With AMSET (r2SCAN's bands fitted to HSE06's, with spin-orbit coupling), we obtain for beryllium telluride (P63mc) a share of polar phonons in the pure crystal's scattering of holes at 300 K of 77 %, a ratio of the best axis's peak power factor with holes at 300 K by AMSET to the worst axis's at that doping of 1.1, a peak power factor with holes at 300 K by AMSET along the best axis of 20.9 μW/(cm K²), a conductivity with 10¹⁹ holes per cm³ at 300 K by AMSET of 205 S/cm and a mobility with 10¹⁹ holes per cm³ at 300 K by AMSET of 128 cm²/(V s). With AMSET without the carriers' screening of phonons (r2SCAN's bands fitted to HSE06's, with spin-orbit coupling), we obtain for Ag2CdSiTe3S (Cm) a share of polar phonons in the pure crystal's scattering of holes at 300 K of 90 %, a ratio of the best axis's peak power factor with holes at 300 K by AMSET to the worst axis's at that doping of 4.9, a peak power factor with holes at 300 K by AMSET along the best axis of 15.6 μW/(cm K²), a conductivity with 10¹⁹ holes per cm³ at 300 K by AMSET of 64 S/cm and a mobility with 10¹⁹ holes per cm³ at 300 K by AMSET of 40 cm²/(V s). With AMSET (r2SCAN's bands fitted to HSE06's, with spin-orbit coupling), we obtain for BeGeN2 (P41212) a share of polar phonons in the pure crystal's scattering of holes at 300 K of 75 %, a ratio of the best axis's peak power factor with holes at 300 K by AMSET to the worst axis's at that doping of 2.0, a peak power factor with holes at 300 K by AMSET along the best axis of 34.8 μW/(cm K²), a conductivity with 10¹⁹ holes per cm³ at 300 K by AMSET of 73 S/cm and a mobility with 10¹⁹ holes per cm³ at 300 K by AMSET of 45 cm²/(V s). Calculations on SnGe2Si (I-42d) with AMSET without the carriers' screening of phonons (r2SCAN's bands fitted to HSE06's, with spin-orbit coupling) yield a share of polar phonons in the pure crystal's scattering of holes at 300 K of 70 %, a ratio of the best axis's peak power factor with holes at 300 K by AMSET to the worst axis's at that doping of 1.1, a peak power factor with holes at 300 K by AMSET along the best axis of 38.0 μW/(cm K²), a conductivity with 10¹⁹ holes per cm³ at 300 K by AMSET of 624 S/cm and a mobility with 10¹⁹ holes per cm³ at 300 K by AMSET of 390 cm²/(V s). With AMSET (r2SCAN's bands fitted to HSE06's, with spin-orbit coupling), we obtain for half-Heusler ZrPtSn (temperature: 300, bands: hse06, carriers: holes, doping: 19) a share of polar phonons in the pure crystal's scattering of holes at 300 K of 90 %, a rate at which polar phonons scatter holes in the pure crystal at 300 K of 20.7 per ps, a conductivity with 10¹⁹ holes per cm³ at 300 K by AMSET of 158 S/cm and a Seebeck coefficient with 10¹⁹ holes per cm³ at 300 K by AMSET of 356 μV/K. Calculations on rubidium auride (Fm-3m) (temperature: 300, bands: hse06, carriers: holes, doping: 19) with AMSET without the carriers' screening of phonons (r2SCAN's bands fitted to HSE06's, with spin-orbit coupling) yield a share of polar phonons in the pure crystal's scattering of holes at 300 K of 72 %, a rate at which polar phonons scatter holes in the pure crystal at 300 K of 312.7 per ps and a Seebeck coefficient with 10¹⁹ holes per cm³ at 300 K by AMSET of 449 μV/K. With r2SCAN, we obtain for chalcopyrite copper gallium telluride (temperature: 300, carriers: holes, doping: 19) a share of polar phonons in the pure crystal's scattering of holes at 300 K of 86 %, a rate at which polar phonons scatter holes in the pure crystal at 300 K of 14.2 per ps, a holes' deformation potential of 2.5 eV and an electronic permittivity, as AMSET was given it of 11.5. With AMSET without the carriers' screening of phonons (r2SCAN's bands fitted to HSE06's, with spin-orbit coupling), we obtain for arsenic telluride (P21/c) (temperature: 300, bands: hse06, carriers: holes, doping: 19) a share of polar phonons in the pure crystal's scattering of holes at 300 K of 80 %, a rate at which polar phonons scatter holes in the pure crystal at 300 K of 35.2 per ps, a conductivity with 10¹⁹ holes per cm³ at 300 K by AMSET of 56 S/cm and a Seebeck coefficient with 10¹⁹ holes per cm³ at 300 K by AMSET of 327 μV/K.